Q: What does DFT-PBEsol give for the point defect Te_Ag in monoclinic disilver carbonate (1 out of 12)?
A: The lattice constant b is 9.721 Å and the lattice constant c is 5.167 Å.

Q: What does rev-vdW-DF2 give for the neutral point defect Vac_Ge (site 5 of 7) in Ge₁₃C (I4̄m2) (28-atom simulation cell)?
A: The density of states within about 0.4 eV of the Fermi level is 0.206 states/eV per atom.

Q: What does DFT-PBEsol give for the neutral point defect Liᵢ in ordered Ba₀.₅Sr₀.₅Al₂O₄ (Imm2) (pure-element reservoirs, 28-atom supercell)?
A: The formation energy is 1.43 eV.

Task: estimate the TASK result for the (101) surface of BaFe2Se4 (I4/m) (8.6 Å film) (remark: not the ground state; doubtful).
Answer: electron affinity 4.75 eV